Computed values

Calculations on hexagonal LaRh3Ga2 (P6/mmm, hexagonal) (geometry optimized at the r²SCAN level) with r²SCAN yield a ballistic conductance per unit area across the (0001) plane of 0.978 ×10¹⁵ S/m², a ballistic conductance per unit area across the (10-10) plane of 0.382 ×10¹⁵ S/m², a ballistic conductance per unit area across the (11-20) plane of 0.378 ×10¹⁵ S/m² and a ballistic conductance per unit area across the (10-11) plane of 0.860 ×10¹⁵ S/m².
With r²SCAN, we obtain for missing N atom near the interface of a Si3N4 film on Si(001) (0.5 Å into the Si from interface 2, at a site bonded to 3 Si, Fermi level at the VBM of Si, against N2 molecules) (remark: one site in one model; not converged with the cell's size; not checked against measurements) an E_form(q = -1) of 3.80 eV.
Calculations on N_O in a-InGaZnO4 (cooling rate 3 K/ps) (O site with Ga–O = 1.84 Å and In–O = 2.06, 2.12 Å before defect formation, EF = E_CBM, chemical potentials from ½N2 and ½O2) with HSE06 (relaxed in HSE06) (remark: a learned potential made the glass; not checked against measurements, and a related check on crystals missed; one site in one model) yield an E_form, charge state +1 of 5.71 eV, an E_form, charge state 0 of 4.56 eV and an E_form, charge state -1 of 3.65 eV.
Calculations on the gas-phase reaction TiCl(NH2)3 → Ti(NH2)3 + Cl with PBE0-D3(BJ) yield a bond-breaking enthalpy at 298 K of 436.5 kJ mol⁻¹ and a reaction entropy at 298 K and 1 bar of 144 J/(mol K).
With a collision-limit estimate on r2SCAN-D4//PBE0-D3(BJ), we obtain for the gas-phase reaction S(OEt)2 → S(OEt) + OEt (remark: not checked against measurements) a common logarithm of an upper bound on the high-pressure-limit rate constant in s⁻¹ at 200 °C of -6.5, a common logarithm of an upper bound on the high-pressure-limit rate constant in s⁻¹ at 300 °C of -1.8 and a common logarithm of an upper bound on the high-pressure-limit rate constant in s⁻¹ at 400 °C of 1.5.
Calculations on an O atom (bonded to 3 Ir of the surface) of reacted RuO4 (split into O3Ru (on Ir) and O (on Ir)) on uncovered (111) face of iridium (adsorbed at a surface density of 0.98 × 10¹⁴ per cm²) with r2SCAN ΔSCF on r2SCAN+rVV10 geometries (remark: its lab check passed, but had no case like this; other products may be lower) yield an O 1s binding energy (referenced to the Fermi level, calibrated to one measured line) of 530.16 eV.
Calculations on Zn solute at the Σ13 (431)/[-111] symmetrical tilt grain boundary of bcc Mo (one segregated atom for every 1.01 nm² of boundary) with r²SCAN (remark: only its sign was checked against measurements) yield a solute-induced change in the work of separation per solute atom in the Rice-Wang model, lowest-energy site on either fracture surface (negative = embrittling) of -0.97 eV and a solute-induced change in work of separation, with the solute at its most stable site on either fracture surface of -0.15 J/m2.
Calculations on gaseous MnH2 (name: manganese dihydride) with ωB97X-D3(BJ) yield a Hirshfeld charge on Mn of 0.42 e, a Hirshfeld partial charge on each hydrogen atom of -0.21 e, a Hirshfeld spin on Mn of 4.99 and a Hirshfeld spin population per H atom of 0.01.
With r2SCAN+rVV10, we obtain for the reaction O-H* + MoF6 → O-MoF5* + HF at a full inhibitor layer of acetic acid (bound by AcOH + OH* → C2H3O2* + H2O; 3.4 per nm²), less one molecule per cell, on amorphous SiO2 surface bearing 4.1 OH groups per nm² (surface cell area 1.45 nm²) (remark: one patch of a glass that a learned potential made; the slab has a lower form) a Bader net atomic charge of the reacting O at the saddle point of -1.38 e, a Bader net atomic charge of the reacting H at the saddle point of 0.71 e, a Bader net atomic charge of the reacting Mo at the saddle point of 3.18 e and a Bader net atomic charge of the reacting F at the saddle point of -0.68 e.
With HSE06 on r2SCAN+rVV10 geometries, we obtain for monoclinic P21/c Hf0.5Zr0.5O2 doped with 9.38% Si on the cation sites (zero pressure, one Zr15Hf14Si3O64 SQS) (remark: not checked against measurements; the monoclinic phase is strongly distorted) an energy above the polar orthorhombic phase (Pca2_1) of -70.2 meV per formula unit.
Calculations on [Ga(C7H5O2)(H2O)5]2+ (solvent: water) (octahedral, singlet, ligand bound by 1 carboxyl O; ligand, in any protonation state: benzoate) with B3LYP-D4/C-PCM with no outer waters yield a maximum harmonic frequency ω_max of 3792 cm^-1.
With ωB97M-V/SMD//B3LYP-D4 with no outer waters, we obtain for aqueous [SbCl2(OH)4]⁻ (octahedral, singlet) an E_HOMO of -10.411 eV, an orbital energy of the possibly diffuse LUMO of -0.329 eV, a solvation free energy (continuum model) of -254.4 kJ mol⁻¹ and a dipole moment about the center of mass of 3.95 D.
Calculations on Si-doped m-HfO2 (space group P21/c), 3.12 cat.% Si, with uncompensated O vacancies at 3.12% of O sites (zero pressure, one Hf31SiO62 SQS) with r²SCAN (remark: not checked against measurements) yield an energy above the polar orthorhombic phase (Pca2_1) of -79.1 meV per formula unit.
Calculations on the etch step *Al + *F → AlF(g) (the Al is an adatom, and takes F from the terrace) on NiAl(110) with 1.1 F per nm² on its terrace (0.92 nm² cell) with r2SCAN+rVV10 yield a r(Al-F) at the TS, bond formed of 2.57 angstrom, an Al-F separation at the saddle point (bond broken in the reaction) of 1.74 angstrom and a lower bound on the magnitude of the transition-state imaginary frequency of 126 cm^-1.
With r²SCAN, we obtain for an In atom (bonded to 6 O; 3.51 Å from the defect) at interstitial H (charge -1; as a hydroxyl; nearest metals In at 2.6 Å, In at 2.7 Å, In at 2.8 Å, In at 2.8 Å and In at 3.1 Å) in amorphous In2O3 (remark: such values missed their lab check, which had only other elements; a learned potential made the glass; it may ionize in a larger cell; metals trap two of the electrons, and in HSE06 such forms are almost never as stable as charge +1; includes a lasting rearrangement of the glass) a quadrupole coupling constant C_Q of ¹¹⁵In of 203 MHz and an electric field gradient asymmetry parameter of 0.57.
Calculations on the etch step *Ga + *AsH2 + HF(g) → *Ga-F + AsH3(g) (HF turning AsH2 into AsH3; once the site has reacted with 1 HF) on GaAs(110), with one OH on each top Ga and one H on each top As (1.35 nm² supercell) with HSE06-D3(BJ)//r2SCAN+rVV10 (remark: not checked against measurements; a higher saddle may lie on the way; a lower path may exist; a surface atom is also pulled from its site; the saddle covers only a later part of the step; the saddle covers only part of the step; the surface is metastable, as it has a lower form) yield a reverse activation energy from the adsorbed products of 0.22 eV.
Calculations on the gas-phase dissociative ionization e⁻ + SiH2(NHMe2) → SiH2⁺ + HNMe2 + 2 e⁻ with ωB97M-V//ωB97X-D3(BJ) (remark: not checked against measurements) yield a minimum energy thermochemically required for the reaction at 0 K of 10.43 eV.
Calculations on the hcp Ru(0001) / Mo-terminated A15 Mo3Si(001) junction (stack given from the bottom upwards, 15:4 matched surface cells, coherency strain up to 1.1%, azimuthal misorientation 14° between successive crystals' close-packed rows) with GGA-PBEsol (remark: the same calculation in r2SCAN missed its lab check; an idealized interface) yield a Wad of the Ru/Mo3Si interface with Ru below of 5.37 J/m2.
With HSE06 ΔSCF on r2SCAN geometries, we obtain for an O atom (neighbours Ga at 1.90 Å (which has 3 O), In at 2.21 Å (5 O), In at 2.35 Å (6 O), In at 2.41 Å (6 O); 2.64 Å from the defect) at interstitial H (charge -1; as H on metal; nearest metals Ga at 1.6 Å, Ga at 2.1 Å, Zn at 2.9 Å, Ga at 3.2 Å and Ga at 3.2 Å) in a-In–Ga–Zn–O with cation ratio In:Ga:Zn = 2:1:2 (remark: not checked against measurements; a learned potential made the glass; usually not the lowest form at this charge; without the cell's charged background, about 0.2 eV higher per unit of positive charge) an O 1s BE shift vs. mean O BE of the defect-free film of -0.13 eV.
With r²SCAN, we obtain for Ni-substituted polar orthorhombic HfO2 with Ni on 9.38% of cation sites and 4.69% of the O sites vacant to compensate it (zero pressure, one Hf29Ni3O61 SQS) (remark: not checked against measurements) a mean electronic dielectric constant of 4.68.
With HSE, we obtain for Lu,Nb-codoped polar orthorhombic HfO2 (Pca2₁) with 12.5% Lu and 12.5% Nb on the cation sites (zero pressure, one Hf24Lu4Nb4O64 SQS) (remark: not checked against measurements) an a-axis lattice constant of 5.258 angstrom, a lattice constant b of 5.040 angstrom and a cell parameter c of 5.073 angstrom.
With PBEsol + a Boltzmann size-effect model, we obtain for Heusler LuCu2In (Fm-3m, cubic) (single-crystalline, specularity parameter p = 0, average over crystal orientations) (remark: not checked against measurements; its bulk resistivity comes from a calculation that missed its lab check) a ρ(295 K) of a square wire, w = h = 5 nm of 40.7 micro-ohm cm, a ρ(295 K) of a square wire, w = h = 10 nm of 27.1 micro-ohm cm, a ρ(295 K) of a square wire, w = h = 20 nm of 20.2 micro-ohm cm and a ρ(295 K) of a square wire, w = h = 50 nm of 16.2 micro-ohm cm.
With rev-vdW-DF2, we obtain for Ni(PF3)3 adsorbed on Ni/Si-terminated NiSi(010) (axes b < a < c) (remark: this method missed its lab check; the surface itself rearranges) a reaction energy to form it from solid nickel and gaseous HF, PH3 and H2 of -7.06 eV.
Calculations on Ti substituting for one Ru atom in the first layer of the Ru(10-10) surface with RPBE on rescaled rev-vdW-DF2 geometries (remark: the same calculation in rev-vdW-DF2 missed its lab check on pure metals) yield a reaction energy ΔE for host + Ti(s) → Ti-substituted host + Ru(s) of -1.54 eV and a segregation energy ΔE_seg referenced to a like site 4.6 Å beneath the surface (negative values favour this site) of -0.49 eV.